[scalar-relativistic ωB97M-V] isolated neutral K–Nb atom pair, zero of energy at infinitely separated atoms, lowest electronic state obtained (remark: not checked against measurements): potential energy of interaction with the atoms 0.6 Å apart = 818.3 eV, potential energy of interaction with the atoms 0.7 Å apart = 503.7 eV, potential energy of interaction with the atoms 0.8 Å apart = 317.0 eV, potential energy of interaction with the atoms 0.9 Å apart = 199.2 eV, potential energy of interaction with the atoms 1 Å apart = 128.9 eV, potential energy of interaction with the atoms 1.1 Å apart = 86.01 eV